We ran PBEsol+DMFT on FeVO4 in F222 (on the lattice of FeNbO4) and found that its highest long-lived on-site d-electron moment in the paramagnetic (PM) phase is 4.667 Bohr magnetons and its instantaneous d-shell moment (maximum over sites) is 4.700 Bohr magnetons.
When ScNb₃ in No. 194 is calculated with PBEsol+DMFT, the highest long-lived on-site d-electron moment in the paramagnetic (PM) phase is 0.145 Bohr magnetons, the instantaneous d-shell moment (maximum over sites) is 1.769 Bohr magnetons and the mass enhancement m*/m is 1.129.
We ran PBEsol+DMFT on MoFeCoSi in No. 216 and found that its highest long-lived on-site d-electron moment in the paramagnetic (PM) phase is 1.052 Bohr magnetons, its instantaneous d-shell moment (maximum over sites) is 1.920 Bohr magnetons and its mass enhancement m*/m is 2.489.
When Co5Ga in Cmmm is calculated with PBEsol+DMFT, the highest long-lived on-site d-electron moment in the paramagnetic (PM) phase is 0.636 Bohr magnetons, the instantaneous d-shell moment (maximum over sites) is 1.558 Bohr magnetons and the mass enhancement m*/m is 2.059.
We ran PBEsol+DMFT on SrRu₂Si₂ in No. 139 and found that its highest long-lived on-site d-electron moment in the paramagnetic (PM) phase is 0.050 Bohr magnetons, its instantaneous d-shell moment (maximum over sites) is 1.393 Bohr magnetons and its mass enhancement m*/m is 1.079.
When L10 IrMn (strained +3.6% in shear between [110] and [001]) is calculated with PBEsol+DMFT, the highest long-lived on-site d-electron moment in the paramagnetic (PM) phase is 3.046 Bohr magnetons and the instantaneous d-shell moment (maximum over sites) is 3.345 Bohr magnetons.
We ran PBEsol+DMFT on Pd₆Cu₂AgZn₃ in No. 2 and found that its highest long-lived on-site d-electron moment in the paramagnetic (PM) phase is 0.014 Bohr magnetons, its instantaneous d-shell moment (maximum over sites) is 0.566 Bohr magnetons and its mass enhancement m*/m is 1.016.
When AlCoF6 in R-3 is calculated with PBEsol+DMFT, the highest long-lived on-site d-electron moment in the paramagnetic (PM) phase is 3.821 Bohr magnetons and the instantaneous d-shell moment (maximum over sites) is 3.842 Bohr magnetons.
When Cr₂FeAl in No. 47 (under biaxial strain of -1.2% in the (001) plane) is calculated with PBEsol+DMFT, the highest long-lived on-site d-electron moment in the paramagnetic (PM) phase is 0.451 Bohr magnetons, the instantaneous d-shell moment (maximum over sites) is 2.023 Bohr magnetons and the mass enhancement m*/m is 1.504.
When MgFeNi₂C in No. 123 is calculated with PBEsol+DMFT, the highest long-lived on-site d-electron moment in the paramagnetic (PM) phase is 0.811 Bohr magnetons, the instantaneous d-shell moment (maximum over sites) is 1.839 Bohr magnetons and the mass enhancement m*/m is 1.960.
We ran PBEsol+DMFT on Sc₄TiNbIn₆ in No. 139 and found that its highest long-lived on-site d-electron moment in the paramagnetic (PM) phase is 0.232 Bohr magnetons, its instantaneous d-shell moment (maximum over sites) is 1.750 Bohr magnetons and its mass enhancement m*/m is 1.045.
We ran PBEsol+DMFT on C54 TiSi₂ in No. 70 and found that its highest long-lived on-site d-electron moment in the paramagnetic (PM) phase is 0.070 Bohr magnetons, its instantaneous d-shell moment (maximum over sites) is 1.639 Bohr magnetons and its mass enhancement m*/m is 1.098.
When Co₄MnNi₃B₄ in No. 38 is calculated with PBEsol+DMFT, the highest long-lived on-site d-electron moment in the paramagnetic (PM) phase is 2.732 Bohr magnetons and the instantaneous d-shell moment (maximum over sites) is 3.102 Bohr magnetons.
When MoVTe₄ in No. 187 is calculated with PBEsol+DMFT, the highest long-lived on-site d-electron moment in the paramagnetic (PM) phase is 0.776 Bohr magnetons, the instantaneous d-shell moment (maximum over sites) is 2.009 Bohr magnetons and the mass enhancement m*/m is 1.741.
We ran PBEsol+DMFT on α-VIr in No. 65 (-1.5% axial strain in the [100] direction) and found that its highest long-lived on-site d-electron moment in the paramagnetic (PM) phase is 0.298 Bohr magnetons, its instantaneous d-shell moment (maximum over sites) is 1.838 Bohr magnetons and its mass enhancement m*/m is 1.345.
When TaNiGe in No. 189 is calculated with PBEsol+DMFT, the highest long-lived on-site d-electron moment in the paramagnetic (PM) phase is 0.059 Bohr magnetons, the instantaneous d-shell moment (maximum over sites) is 1.010 Bohr magnetons and the mass enhancement m*/m is 1.109.